{"formula": "manganese vanadium telluride (MnVTe3)", "sg": "P-31c, No. 163", "case": "(0001) surface plane", "xc": "r2SCAN", "E_surf [J m⁻²]": 0.31}